{"compound": "the reaction MoCl4(g) + 4/3 (CH3)3CNH2(g) → Mo(s) + 4/3 CH3C(CH2)CH3(g) + 2/3 N2(g) + 4 HCl(g)", "method": "r²SCAN+rVV10//rev-vdW-DF2", "remark": "this method missed its lab check, putting depositions too far uphill", "electronic reaction energy [eV]": 3.19, "reaction free energy with each gas at 1 bar (200 °C) [eV]": 0.31, "reaction free energy with each gas at 1 bar (300 °C) [eV]": -0.18, "reaction free energy with each gas at 1 bar (400 °C) [eV]": -0.68}
{"compound": "the reaction Ru(acac)3(g) + 9 NH3(g) → Ru(s) + 9 HCN(g) + 6 CO(g) + 39/2 H2(g)", "system": "acac: acetylacetonate", "method": "r²SCAN+rVV10//rev-vdW-DF2", "remark": "this method missed its lab check, putting depositions too far uphill", "electronic reaction energy [eV]": 31.78, "reaction free energy with each gas at 1 bar (200 °C) [eV]": 10.80, "reaction free energy with each gas at 1 bar (300 °C) [eV]": 7.44, "reaction free energy with each gas at 1 bar (400 °C) [eV]": 4.04}